Relaxed structures from a DFT study of MoBr4 adsorbed on Si-terminated tetragonal MoSi2(112) precovered with 7.3 H per nm²

They can include metastable forms and reference structures, such as a clean host or a free molecule. Learned potentials proposed many of the starting structures, and made any amorphous part.

A slab (Br4H9Mo25Si60, net moment 1.1 μB), relaxed in rev-vdW-DF2 with the first 48 atoms held:
98
Lattice="12.8556 0 0 -3.222 9.6417 0 0 0 27.5" pbc="T T F"
Si 3.178 3.18 6
Si 9.606 3.18 6
Si -0.039 6.394 6
Si 6.389 6.394 6
Si 3.172 9.608 6
Si 9.6 9.608 6
Si 5.609 2.397 6.673
Si 12.036 2.397 6.673
Si 2.392 5.611 6.673
Si 8.82 5.611 6.673
Si -0.825 8.825 6.673
Si 5.603 8.825 6.673
Mo 1.581 1.583 7.321
Mo 8.009 1.583 7.321
Mo 4.793 4.797 7.321
Mo 11.22 4.797 7.321
Mo 1.576 8.011 7.321
Mo 8.004 8.011 7.321
Si 3.982 0.769 7.968
Si 10.41 0.769 7.968
Si 0.765 3.983 7.968
Si 7.193 3.983 7.968
Si 3.977 7.197 7.968
Si 10.404 7.197 7.968
Si 3.196 3.199 8.641
Si 9.624 3.199 8.641
Si -0.02 6.413 8.641
Si 6.407 6.413 8.641
Si 3.191 9.627 8.641
Si 9.619 9.627 8.641
Mo 5.597 2.385 9.289
Mo 12.024 2.385 9.289
Mo 2.38 5.599 9.289
Mo 8.808 5.599 9.289
Mo -0.836 8.813 9.289
Mo 5.591 8.813 9.289
Si 1.57 1.571 9.937
Si 7.997 1.571 9.937
Si 4.781 4.785 9.937
Si 11.209 4.785 9.937
Si 1.564 7.999 9.937
Si 7.992 7.999 9.937
Si 4 0.787 10.609
Si 10.428 0.787 10.609
Si 0.784 4.001 10.609
Si 7.212 4.001 10.609
Si 3.995 7.215 10.609
Si 10.423 7.215 10.609
Mo 3.178 3.191 11.3
Mo 9.63 3.198 11.336
Mo -0.007 6.401 11.267
Mo 6.378 6.407 11.279
Mo 3.181 9.615 11.286
Mo 9.601 9.618 11.285
Si 5.613 2.402 11.88
Si 12.015 2.426 11.86
Si 2.385 5.608 11.873
Si 8.848 5.59 11.88
Si -0.83 8.827 11.878
Si 5.602 8.812 11.891
Si 7.978 1.567 12.627
Si -1.59 4.863 12.617
Si 7.959 8.033 12.649
Si 1.576 1.551 12.744
Si 4.787 4.793 12.697
Si 1.575 8.006 12.699
Mo -2.382 7.223 13.146
Mo 4.019 0.812 13.216
Mo 10.45 0.813 13.22
Mo 0.785 4.02 13.207
Mo 7.221 4.008 13.189
Mo 3.989 7.226 13.233
Si 6.339 0.037 13.851
Si 9.573 3.097 13.895
Si 3.149 3.227 13.872
Si -0.073 6.372 13.927
Si 6.259 6.392 13.861
Si 9.582 9.462 13.934
Si -0.416 2.117 14.361
Si 8.527 6.263 14.371
Si -0.623 8.768 14.4
Si 5.434 2.74 14.511
Si 2.328 5.753 14.519
Si 5.364 9.165 14.519
H 8.015 3.368 14.705
H 10.34 4.069 14.781
H 10.192 0.339 14.897
H 3.7 0.582 14.932
H 0.177 3.696 14.89
H 3.605 7.118 14.94
H 5.462 2.603 16.009
H 2.239 5.651 16.013
H 5.321 9.037 16.012
Mo -2.297 8.576 16.125
Br -1.186 6.286 16.564
Br -0.223 1.416 16.687
Br 8.312 7.219 16.651
Br -0.49 9.615 17.465

A slab (Br4H9Mo25Si60, net moment 0.4 μB), relaxed in rev-vdW-DF2 with the first 48 atoms held:
98
Lattice="12.8556 0 0 -3.222 9.6417 0 0 0 27.5" pbc="T T F"
Si 3.178 3.18 6
Si 9.606 3.18 6
Si -0.039 6.394 6
Si 6.389 6.394 6
Si 3.172 9.608 6
Si 9.6 9.608 6
Si 5.609 2.397 6.673
Si 12.036 2.397 6.673
Si 2.392 5.611 6.673
Si 8.82 5.611 6.673
Si -0.825 8.825 6.673
Si 5.603 8.825 6.673
Mo 1.581 1.583 7.321
Mo 8.009 1.583 7.321
Mo 4.793 4.797 7.321
Mo 11.22 4.797 7.321
Mo 1.576 8.011 7.321
Mo 8.004 8.011 7.321
Si 3.982 0.769 7.968
Si 10.41 0.769 7.968
Si 0.765 3.983 7.968
Si 7.193 3.983 7.968
Si 3.977 7.197 7.968
Si 10.404 7.197 7.968
Si 3.196 3.199 8.641
Si 9.624 3.199 8.641
Si -0.02 6.413 8.641
Si 6.407 6.413 8.641
Si 3.191 9.627 8.641
Si 9.619 9.627 8.641
Mo 5.597 2.385 9.289
Mo 12.024 2.385 9.289
Mo 2.38 5.599 9.289
Mo 8.808 5.599 9.289
Mo -0.836 8.813 9.289
Mo 5.591 8.813 9.289
Si 1.57 1.571 9.937
Si 7.997 1.571 9.937
Si 4.781 4.785 9.937
Si 11.209 4.785 9.937
Si 1.564 7.999 9.937
Si 7.992 7.999 9.937
Si 4 0.787 10.609
Si 10.428 0.787 10.609
Si 0.784 4.001 10.609
Si 7.212 4.001 10.609
Si 3.995 7.215 10.609
Si 10.423 7.215 10.609
Mo 3.19 3.202 11.317
Mo 9.617 3.193 11.291
Mo -0.037 6.405 11.313
Mo 6.399 6.412 11.309
Mo 3.181 9.598 11.308
Mo 9.601 9.61 11.291
Si 5.595 2.408 11.896
Si 12.028 2.393 11.872
Si 2.406 5.595 11.867
Si 8.834 5.625 11.864
Si -0.806 8.807 11.858
Si 5.579 8.828 11.887
Si 1.547 1.606 12.647
Si 8.029 1.599 12.65
Si 1.563 8.002 12.644
Si 4.81 4.816 12.71
Si 11.227 4.837 12.726
Si 7.995 8.011 12.697
Mo 4.037 0.775 13.189
Mo 10.412 0.805 13.226
Mo 0.771 4.007 13.171
Mo 7.266 4.029 13.182
Mo 3.994 7.225 13.25
Mo 10.427 7.251 13.281
Si 12.696 0.026 13.843
Si 9.587 3.224 13.827
Si 3.068 3.154 13.912
Si -0.076 6.444 13.93
Si 6.4 6.361 13.878
Si 3.247 9.633 13.9
Si 5.851 2.335 14.412
Si 2.197 5.817 14.421
H 1.466 9.317 14.447
Si -1.13 9.433 14.398
Si 11.844 2.72 14.515
Si 8.816 5.713 14.524
Si 5.853 8.664 14.542
H 9.937 0.674 14.916
H 0.55 3.572 14.865
H 7.088 3.566 14.886
H 3.563 6.904 14.966
H 10.05 7.098 14.989
Mo 4.088 2.531 16.043
H 11.782 2.599 16.008
H 8.752 5.538 16.012
H 5.756 8.612 16.037
Br 2.026 0.798 16.603
Br 2.486 4.793 16.633
Br 5.401 0.553 16.977
Br 5.712 4.134 17.046

A slab (Br4H9Mo25Si60), relaxed in rev-vdW-DF2 with the first 48 atoms held:
98
Lattice="12.8556 0 0 -3.222 9.6417 0 0 0 27.5" pbc="T T F"
Si 3.178 3.18 6
Si 9.606 3.18 6
Si -0.039 6.394 6
Si 6.389 6.394 6
Si 3.172 9.608 6
Si 9.6 9.608 6
Si 5.609 2.397 6.673
Si 12.036 2.397 6.673
Si 2.392 5.611 6.673
Si 8.82 5.611 6.673
Si -0.825 8.825 6.673
Si 5.603 8.825 6.673
Mo 1.581 1.583 7.321
Mo 8.009 1.583 7.321
Mo 4.793 4.797 7.321
Mo 11.22 4.797 7.321
Mo 1.576 8.011 7.321
Mo 8.004 8.011 7.321
Si 3.982 0.769 7.968
Si 10.41 0.769 7.968
Si 0.765 3.983 7.968
Si 7.193 3.983 7.968
Si 3.977 7.197 7.968
Si 10.404 7.197 7.968
Si 3.196 3.199 8.641
Si 9.624 3.199 8.641
Si -0.02 6.413 8.641
Si 6.407 6.413 8.641
Si 3.191 9.627 8.641
Si 9.619 9.627 8.641
Mo 5.597 2.385 9.289
Mo 12.024 2.385 9.289
Mo 2.38 5.599 9.289
Mo 8.808 5.599 9.289
Mo -0.836 8.813 9.289
Mo 5.591 8.813 9.289
Si 1.57 1.571 9.937
Si 7.997 1.571 9.937
Si 4.781 4.785 9.937
Si 11.209 4.785 9.937
Si 1.564 7.999 9.937
Si 7.992 7.999 9.937
Si 4 0.787 10.609
Si 10.428 0.787 10.609
Si 0.784 4.001 10.609
Si 7.212 4.001 10.609
Si 3.995 7.215 10.609
Si 10.423 7.215 10.609
Mo 3.19 3.203 11.317
Mo 9.617 3.193 11.29
Mo -0.037 6.406 11.313
Mo 6.399 6.412 11.309
Mo 3.181 9.597 11.307
Mo 9.601 9.61 11.29
Si 5.595 2.408 11.898
Si 12.028 2.393 11.872
Si 2.405 5.595 11.867
Si 8.835 5.626 11.864
Si -0.805 8.807 11.859
Si 5.579 8.828 11.887
Si 1.545 1.605 12.644
Si 1.563 8.002 12.645
Si 8.028 1.598 12.651
Si 4.81 4.816 12.71
Si 11.227 4.838 12.727
Si 7.995 8.011 12.697
Mo 4.038 0.774 13.187
Mo 10.413 0.805 13.226
Mo 0.77 4.008 13.17
Mo 7.267 4.029 13.181
Mo 3.995 7.225 13.25
Mo 10.427 7.252 13.281
Si 12.697 0.026 13.843
Si 9.586 3.225 13.827
Si 3.059 3.146 13.918
Si -0.077 6.444 13.931
Si 6.399 6.361 13.878
Si 3.248 9.634 13.899
Si 5.852 2.337 14.415
Si 2.197 5.818 14.421
H 1.464 9.309 14.44
Si -1.131 9.439 14.4
Si 11.842 2.722 14.515
Si 8.814 5.715 14.524
Si 5.851 8.666 14.542
H 9.936 0.677 14.915
H 0.553 3.563 14.862
H 7.086 3.57 14.886
H 3.566 6.913 14.966
H 10.049 7.098 14.988
Mo 4.091 2.526 16.036
H 11.782 2.603 16.009
H 8.753 5.538 16.011
H 5.755 8.611 16.037
Br 2.02 0.8 16.602
Br 2.5 4.799 16.629
Br 5.386 0.532 16.971
Br 5.719 4.121 17.052

A slab (Br4H9Mo25Si60, net moment 1 μB), relaxed in rev-vdW-DF2 with the first 48 atoms held:
98
Lattice="12.8556 0 0 -3.222 9.6417 0 0 0 27.5" pbc="T T F"
Si 3.178 3.18 6
Si 9.606 3.18 6
Si -0.039 6.394 6
Si 6.389 6.394 6
Si 3.172 9.608 6
Si 9.6 9.608 6
Si 5.609 2.397 6.673
Si 12.036 2.397 6.673
Si 2.392 5.611 6.673
Si 8.82 5.611 6.673
Si -0.825 8.825 6.673
Si 5.603 8.825 6.673
Mo 1.581 1.583 7.321
Mo 8.009 1.583 7.321
Mo 4.793 4.797 7.321
Mo 11.22 4.797 7.321
Mo 1.576 8.011 7.321
Mo 8.004 8.011 7.321
Si 3.982 0.769 7.968
Si 10.41 0.769 7.968
Si 0.765 3.983 7.968
Si 7.193 3.983 7.968
Si 3.977 7.197 7.968
Si 10.404 7.197 7.968
Si 3.196 3.199 8.641
Si 9.624 3.199 8.641
Si -0.02 6.413 8.641
Si 6.407 6.413 8.641
Si 3.191 9.627 8.641
Si 9.619 9.627 8.641
Mo 5.597 2.385 9.289
Mo 12.024 2.385 9.289
Mo 2.38 5.599 9.289
Mo 8.808 5.599 9.289
Mo -0.836 8.813 9.289
Mo 5.591 8.813 9.289
Si 1.57 1.571 9.937
Si 7.997 1.571 9.937
Si 4.781 4.785 9.937
Si 11.209 4.785 9.937
Si 1.564 7.999 9.937
Si 7.992 7.999 9.937
Si 4 0.787 10.609
Si 10.428 0.787 10.609
Si 0.784 4.001 10.609
Si 7.212 4.001 10.609
Si 3.995 7.215 10.609
Si 10.423 7.215 10.609
Mo 3.195 3.195 11.348
Mo 9.608 3.208 11.272
Mo -0.036 6.395 11.28
Mo 6.405 6.403 11.287
Mo 3.166 9.61 11.279
Mo 9.628 9.615 11.273
Si -0.843 8.839 11.837
Si 5.634 2.375 11.9
Si 12.033 2.404 11.889
Si 2.374 5.603 11.898
Si 8.794 5.639 11.912
Si 5.632 8.799 11.909
Si 4.824 4.83 12.545
Si 1.589 7.961 12.646
Si 1.562 1.541 12.672
Si 8.021 1.601 12.697
Si 11.21 4.788 12.708
Si 8.019 8.045 12.656
Mo 10.431 0.8 13.105
Mo 4.037 0.796 13.206
Mo 0.781 4.016 13.217
Mo 7.236 4.026 13.192
Mo 4.014 7.216 13.187
Mo 10.435 7.233 13.209
Si 3.248 9.579 13.793
Si 9.661 3.106 13.851
Si -0.015 6.311 13.869
Si 9.557 9.565 13.868
Si 6.248 6.26 14.04
Si 2.932 2.919 14.136
Si -0.474 8.614 14.267
Si -0.632 2.194 14.528
Si 5.401 2.886 14.482
Si 2.751 5.429 14.498
Si 9.137 5.374 14.505
H 7.306 7.294 14.525
Si 5.485 9.175 14.528
H 5.047 0.151 14.644
H 0.406 3.636 14.9
H 7.063 3.564 14.893
H 10.14 6.881 14.916
H 3.468 7.091 14.873
H 12.077 2.189 16.02
H 8.971 5.356 15.998
H 5.442 9.017 16.028
Mo 3.74 3.785 16.262
Br 5.558 5.585 16.566
Br 5.672 2.013 16.762
Br 1.999 5.716 16.831
Br 2.223 2.24 17.464

A slab (Br4H9Mo25Si60, net moment 1.9 μB), relaxed in rev-vdW-DF2 with the first 48 atoms held:
98
Lattice="12.8556 0 0 -3.222 9.6417 0 0 0 27.5" pbc="T T F"
Si 3.178 3.18 6
Si 9.606 3.18 6
Si -0.039 6.394 6
Si 6.389 6.394 6
Si 3.172 9.608 6
Si 9.6 9.608 6
Si 5.609 2.397 6.673
Si 12.036 2.397 6.673
Si 2.392 5.611 6.673
Si 8.82 5.611 6.673
Si -0.825 8.825 6.673
Si 5.603 8.825 6.673
Mo 1.581 1.583 7.321
Mo 8.009 1.583 7.321
Mo 4.793 4.797 7.321
Mo 11.22 4.797 7.321
Mo 1.576 8.011 7.321
Mo 8.004 8.011 7.321
Si 3.982 0.769 7.968
Si 10.41 0.769 7.968
Si 0.765 3.983 7.968
Si 7.193 3.983 7.968
Si 3.977 7.197 7.968
Si 10.404 7.197 7.968
Si 3.196 3.199 8.641
Si 9.624 3.199 8.641
Si -0.02 6.413 8.641
Si 6.407 6.413 8.641
Si 3.191 9.627 8.641
Si 9.619 9.627 8.641
Mo 5.597 2.385 9.289
Mo 12.024 2.385 9.289
Mo 2.38 5.599 9.289
Mo 8.808 5.599 9.289
Mo -0.836 8.813 9.289
Mo 5.591 8.813 9.289
Si 1.57 1.571 9.937
Si 7.997 1.571 9.937
Si 4.781 4.785 9.937
Si 11.209 4.785 9.937
Si 1.564 7.999 9.937
Si 7.992 7.999 9.937
Si 4 0.787 10.609
Si 10.428 0.787 10.609
Si 0.784 4.001 10.609
Si 7.212 4.001 10.609
Si 3.995 7.215 10.609
Si 10.423 7.215 10.609
Mo 3.183 3.208 11.272
Mo 9.634 3.181 11.264
Mo -0.006 6.393 11.262
Mo 6.394 6.424 11.273
Mo 3.205 9.609 11.265
Mo 9.608 9.636 11.271
Si 5.619 2.399 11.869
Si 12.025 2.411 11.865
Si 2.392 5.615 11.885
Si 8.831 5.612 11.869
Si -0.812 8.821 11.868
Si 5.601 8.832 11.889
Si 1.616 1.563 12.717
Si 4.81 4.785 12.744
Si 8.023 8 12.728
Si 8.012 1.582 12.762
Si 11.219 4.791 12.751
Si 1.582 8.008 12.756
Mo 4.016 0.789 13.122
Mo 7.222 4.006 13.125
Mo 10.442 7.212 13.121
Mo 10.449 0.805 13.211
Mo 0.798 4.016 13.204
Mo 4.009 7.227 13.213
Si -0.026 6.378 13.838
Si 3.183 9.601 13.846
Si 3.231 3.118 13.867
Si 9.609 3.168 13.851
Si 6.455 6.34 13.856
Si 9.665 9.5 13.871
Si -0.471 2.159 14.389
Si 5.769 2.315 14.479
Si 2.635 5.449 14.498
Si 9.011 5.51 14.482
Si -0.614 8.712 14.483
Si 5.853 8.66 14.5
H 10.146 0.487 14.914
H 0.402 3.705 14.903
H 3.732 6.923 14.921
H -0.687 2.108 15.925
H 5.712 2.334 15.987
H 2.49 5.423 15.991
H 8.943 5.544 15.989
H 5.707 8.639 15.993
H -0.682 8.721 15.989
Br 2.124 2.343 17.085
Br 8.841 9.157 17.139
Mo -0.117 1.755 17.754
Br 11.107 3.528 17.925
Br 0.276 1.371 20.11

A slab (H9Mo24Si60), relaxed in rev-vdW-DF2 with the first 48 atoms held:
93
Lattice="12.8556 0 0 -3.222 9.6417 0 0 0 27.5" pbc="T T F"
Si 3.178 3.18 6
Si 9.606 3.18 6
Si -0.039 6.394 6
Si 6.389 6.394 6
Si 3.172 9.608 6
Si 9.6 9.608 6
Si 5.609 2.397 6.673
Si 12.036 2.397 6.673
Si 2.392 5.611 6.673
Si 8.82 5.611 6.673
Si -0.825 8.825 6.673
Si 5.603 8.825 6.673
Mo 1.581 1.583 7.321
Mo 8.009 1.583 7.321
Mo 4.793 4.797 7.321
Mo 11.22 4.797 7.321
Mo 1.576 8.011 7.321
Mo 8.004 8.011 7.321
Si 3.982 0.769 7.968
Si 10.41 0.769 7.968
Si 0.765 3.983 7.968
Si 7.193 3.983 7.968
Si 3.977 7.197 7.968
Si 10.404 7.197 7.968
Si 3.196 3.199 8.641
Si 9.624 3.199 8.641
Si -0.02 6.413 8.641
Si 6.407 6.413 8.641
Si 3.191 9.627 8.641
Si 9.619 9.627 8.641
Mo 5.597 2.385 9.289
Mo 12.024 2.385 9.289
Mo 2.38 5.599 9.289
Mo 8.808 5.599 9.289
Mo -0.836 8.813 9.289
Mo 5.591 8.813 9.289
Si 1.57 1.571 9.937
Si 7.997 1.571 9.937
Si 4.781 4.785 9.937
Si 11.209 4.785 9.937
Si 1.564 7.999 9.937
Si 7.992 7.999 9.937
Si 4 0.787 10.609
Si 10.428 0.787 10.609
Si 0.784 4.001 10.609
Si 7.212 4.001 10.609
Si 3.995 7.215 10.609
Si 10.423 7.215 10.609
Mo 3.173 3.198 11.299
Mo 9.63 3.192 11.333
Mo -0.019 6.398 11.259
Mo 6.379 6.403 11.29
Mo 3.189 9.612 11.287
Mo 9.6 9.622 11.317
Si 11.989 2.449 11.82
Si 5.61 2.384 11.871
Si 2.382 5.633 11.862
Si 8.848 5.588 11.897
Si 5.601 8.802 11.884
Si -0.816 8.811 11.978
Si 1.66 1.545 12.637
Si 7.981 1.552 12.621
Si -1.586 4.848 12.607
Si 4.802 4.792 12.694
Si 7.951 8.016 12.667
Si 1.558 8.019 12.755
Mo 4.031 0.827 13.2
Mo 10.431 0.796 13.227
Mo 0.807 4.037 13.205
Mo 7.217 3.998 13.182
Mo -2.387 7.213 13.16
Mo 3.989 7.214 13.229
Si -0.008 6.382 13.834
Si 6.367 0.023 13.861
Si 9.549 3.075 13.884
Si 3.181 3.188 13.856
Si 6.279 6.401 13.907
Si 9.604 9.404 13.929
Si -0.316 2.032 14.117
Si 8.577 6.122 14.336
Si 5.506 2.649 14.494
Si 2.551 5.547 14.512
Si 5.414 9.12 14.512
H 8.001 3.387 14.712
H 10.335 4.005 14.791
Si -0.53 8.58 14.752
H 3.568 0.55 14.895
H 0.262 3.446 14.912
H 3.514 7.168 14.917
H 10.232 0.535 14.95
H 5.506 2.558 15.997
H 2.431 5.485 16.008
H 5.391 8.977 16.006
